DFT results

CoNiPdPt [P4mm], (110) slab, 5.6 Å film by PBE → total magnetic moment per atom 0.89 μB per atom
ordered W0.5Mo0.5S2 [C2/m], freestanding sheet, 2 layers by LDA → IP 5.64 eV
rock-salt YN [Fm-3m], (001) surface, 9.7 Å film by PBEsol → specific surface energy 1.12 J/m^2
NbSSe3W [P3m1], neutral antisite W on the Se sublattice (W_Se) (site 2 of 3), 24-atom cell by GFN1-xTB (tight binding) (remark: doubtful: it relaxed to a cell whose proportions differ from the given one's by over 8%) → density of states within about 0.4 eV of the Fermi energy 0.500 states/eV per atom
zinc blende Si0.5Sn0.5, (110) slab, 8.5 Å film, hydrogen-capped by PET-OMAD-S (machine-learned potential) → surface energy referenced to the bulk and molecular H2 0.304 J/m^2
TiO2 (titanium(IV) oxide) [Pnma], N replacing O (N_O) (2-fold site), 6.25% N by PBEsol → total magnetic moment per cell 1 μ_B
Pb2SnTiO6 [R3m], In substituting for Pb (site 2 of 2), 1 in 6 by r2SCAN → calculated largest eigenvalue gap in the neighborhood of the Fermi level 0.516 eV, calculated energy gap between occupied and unoccupied states 0.000 eV
Sn4Ge4Se7Te [Pm], neutral Te-on-Ge antisite (site 2 of 4), 32-atom cell by LDA → calculated largest eigenvalue gap in the neighborhood of the Fermi level 0.378 eV, calculated energy gap between occupied and unoccupied states 0.023 eV
Co2Si3WZr3 [Amm2] by MACE-MPA-0 (machine-learned potential) → bulk modulus 191 GPa
NbW [Cmme], (010) surface, 6.9 Å film by PBE → E_vac − E_F 4.67 eV
beta-CuPd, (110) slab, 6.3 Å film by PBE (remark: doubtful: it includes the strain energy of another functional's geometry) → specific surface energy 1.57 J/m^2
GeSi11 [Pmm2], As replacing Si (As_Si) (site 2 of 7), 1 in 22 by r2SCAN → cell length a 3.863 Å, b lattice parameter 11.65 Å, cell length c 5.418 Å, mean distance between the dopant and its 4 nearest neighbours 2.434 Å, change in average atomic volume 0.071 %